Computed values

With AM05, we obtain for a niobium dopant on a titanium site in NiAs-type titanium monoselenide (1 of 18 replaced) (remark: doubtful: it includes the strain energy of another functional's geometry) a substitution energy of 0.9 eV. With r²SCAN+D4, we obtain for a mercury dopant on a zinc site in ZnCd₃Se₄ (space group P4̄3m) (1 of 4 replaced) (remark: doubtful: it includes the strain energy of another functional's geometry) a substitution energy of 1.2 eV. Calculations on a potassium dopant on a barium site (site 1 of 2) in 6H-barium ruthenate (1 of 6 replaced) with r²SCAN+rVV10 yield a substitution energy of 3.2 eV. With r²SCAN, we obtain for a platinum dopant on a nickel site (site 1 of 2) in Hf₃Co₂Ni₄Si₆ (space group C2/m) (1 of 12 replaced) a substitution energy of -0.1 eV.